Computed values

transition-state theory on rev-vdW-DF2//r²SCAN+rVV10 run on amorphous SiO2 with 4.1 OH/nm², reaction O-H* + Ru(EtCp)(dmpd) → O-Ru(EtCp)* + Hdmpd (Ru(EtCp)(dmpd) = (2,4-dimethylpentadienyl)(ethylcyclopentadienyl)ruthenium) at a full inhibitor layer of bis(dimethylamino)dimethylsilane (bound by SiMe2(NMe2)2 + H* → SiC4H12N* + C2H7N; 2.1 per nm²), less one molecule per cell,, 1.45 nm² supercell, gas pressure 10 Pa (remark: not checked against measurements; from a constrained structure, not a true saddle; one patch of a glass that a learned potential made; the reference layer relaxed to a lower form; the slab has a lower form; with estimated vibrations) finished: kB T² d ln k/dT for the reaction from the adsorbed state at 250 °C = 1.13 eV, log10 of the first-order rate constant for reaction of the adsorbed species, in s⁻¹, at 250 °C = 2.5, common logarithm of the rate coefficient for the reverse process (per second) at 250 °C = 12.1, log10 of the reaction probability at 250 °C = -10.9
r2SCAN meta-GGA run on amorphous In-Ga-Zn oxide (In:Ga:Zn = 10:1:1), O atom (bonded to 4 In at 2.16 to 2.41 Å), defect-free, quenched sample 2 (remark: such values missed their lab check; a learned potential made the glass) finished: ¹⁷O quadrupolar coupling constant C_Q = -1.44 MHz, asymmetry parameter η of the electric field gradient tensor = 0.84
r²SCAN+rVV10 run on a-SiN:H with 20 at.% H (Si44N62H26 model), reaction Si-N + H2O → Si-OH + H-N of one molecule with one Si-N bond, scission of a representative 1.71 Å bond, with 4 N around the attacked silicon and 3 Si around the leaving nitrogen, whose other bonds lie 111° and 131° from it (remark: this method missed its lab check on reaction energies; the glass is a bond-switching model; other bonds change too; the attacked bond doesn't fully break) finished: Gibbs free energy of reaction at 25 °C with each gas at 1 bar = 1.63 eV, Gibbs free energy of reaction at 400 °C with each gas at 1 bar = 2.30 eV, Gibbs free energy of reaction at 900 °C with each gas at 1 bar = 3.17 eV
LAK on r²SCAN geometries run on non-crystalline In–Ga–Zn oxide with [In]:[Ga]:[Zn] = 1:3:6, O atom (neighbours Ga at 1.82 Å (which has 4 O), Ga at 1.84 Å (4 O), Zn at 2.12 Å (4 O); 2.24 Å from the defect) at an O vacancy (charge +2; the missing O was bonded to 1 Ga and 3 Zn; nearest metals Zn at 1.9 Å, Zn at 2.4 Å, Ga at 2.8 Å, Zn at 3.0 Å and Zn at 3.1 Å) (remark: such values missed their lab check; a learned potential made the glass) finished: ¹⁷O quadrupolar coupling constant C_Q = 5.14 MHz, asymmetry parameter η of the electric field gradient tensor = 0.15